DFT results

orthorhombic S1 Se1 W1 [#51] by HSE12s (remark: doubtful) → effective mass of electrons 0.46 m_0
monoclinic As3 Ir2 La2 P1 Ru2 [#5] by DFT-PBEsol → atomic volume 18.5 Å³/atom
β-Y2Si2O7 [C2/m], Pd substituting for Y, 1 in 6 by WC → net magnetic moment of the simulation cell (spin only) 1 μ_B, largest local spin magnetic moment μ_spin 0.588 μ_B
IrAl5 [I4/mcm], neutral Al interstitial, 24-atom cell by r2SCAN-L → near-Fermi-level density of states (DOS, window half-width ≈ 0.4 eV) 0.228 states/eV per atom